First-principles data

Compound, Symmetry, System, Method, Result
GaAlS2Se, "Cm, No. 8", "(100) biaxial strain, ε_∥ = +1%, ε_⊥ = 0", DFT-r2SCAN, "lowest Γ-point phonon frequency excluding acoustic modes (imaginary reported as negative) 92.06 cm-1; orientationally averaged electronic relative permittivity ε_r,∞ 5.220; mean long-wavelength refractive index 2.285"
half-Heusler ZrPdGe, -, -, DFT-r2SCAN, formation energy -0.9 eV/atom